Computed values

Crystal	Symmetry	Method	Remark	Energy relative to the composition-weighted average of SiO2 and SnO2 in their Fd-3m forms [meV/atom]
SnSi3O8	P-4m2	PBEsol+D3(BJ)	doubtful: it includes the strain energy of another functional's geometry	27.73